Simulation summary

Ag₁₅CuNbP₁₅N₃₂ (space group P1) was studied in r2SCANh, where its net spin moment equals 0.00 Bohr magnetons per atom.
NaAlC (space group P4/nmm) was studied in HSEsol, where its net spin moment equals 0.00 Bohr magnetons per atom.
AgPt₂O₄ (space group R3̄m) was studied in r2SCAN+rVV10, where its net spin moment equals 0.00 Bohr magnetons per atom.
Within revTPSS, LaNiSi₂ (space group Cmcm) is found to have a net spin moment of 0.00 Bohr magnetons per atom.
Mg₂FeRu(P₂O₇)₂ (space group P1̄) was studied in r2SCAN+rVV10 (remark: the magnetic order is undecided), where its net spin moment equals 0.00 Bohr magnetons per atom.
Ca₇Ti₈TcO₂₄ (space group Pm) was studied in r²SCAN (remark: the magnetic order is undecided), where its net spin moment equals 0.12 Bohr magnetons per atom.
Within rev-vdW-DF2, InSe (space group R3̄m) is found to have a net spin moment of 0.00 Bohr magnetons per atom.
CdZn₂S₃ (space group Cmc2₁) was studied in HSE06, where its net spin moment equals 0.00 Bohr magnetons per atom.
CeCu₃Al₄O₁₂ (space group Im3̄) was studied in r²SCAN (remark: the magnetic order is undecided), where its net spin moment equals 0.05 Bohr magnetons per atom.
AgGaCl₄ (space group P4̄2c) was studied in HSE06, where its net spin moment equals 0.00 Bohr magnetons per atom.
Within r²SCAN, YPt₂Ga (space group P6₃/mmc) is found to have a net spin moment of 0.00 Bohr magnetons per atom.
Within HSE06, Zn₂PdO₃ (space group P4₂/mmc) is found to have a net spin moment of 0.00 Bohr magnetons per atom.
NbMo₃C₃ (space group Pm3̄m) was studied in r²SCAN, where its net spin moment equals 0.00 Bohr magnetons per atom.
Bi₂Zn₃S₆ (space group I4̄3m) was studied in r2SCAN+rVV10, where its net spin moment equals 0.00 Bohr magnetons per atom.
Within r²SCAN, MgPt₂Sn₃ (space group P4₂/mcm) is found to have a net spin moment of 0.00 Bohr magnetons per atom.
Within LAK, Ca₂Zr₃O₈ (space group P1̄) is found to have a net spin moment of 0.00 Bohr magnetons per atom.
Within r2SCAN+rVV10, KBa₅SiAsO₂ (space group Pmn2₁) is found to have a net spin moment of 0.00 Bohr magnetons per atom.
Co₃Ir₈Ge₄ (space group P4/mmm) was studied in r²SCAN (remark: the magnetic order is undecided), where its net spin moment equals 0.50 Bohr magnetons per atom.
ZnTa₃Te₆ (space group P6₃22) was studied in r²SCAN, where its net spin moment equals 0.00 Bohr magnetons per atom.
Within r²SCAN, RbCr₃O₅ (space group P2₁/m) is found to have a net spin moment of 0.00 Bohr magnetons per atom.
Within r2SCAN+rVV10, K₂S (space group P6̄2m) is found to have a net spin moment of 0.00 Bohr magnetons per atom.
Ta₇Nb₂InS₂ (space group P4/mmm) was studied in r²SCAN, where its net spin moment equals 0.00 Bohr magnetons per atom.
Within r²SCAN, Fe₄BeAs₂ (space group I4/mcm) is found to have a net spin moment of 1.38 Bohr magnetons per atom.
MgGeN2 (space group I-42d) was studied in r2SCAN+rVV10, where its net spin moment equals 0.00 Bohr magnetons per atom.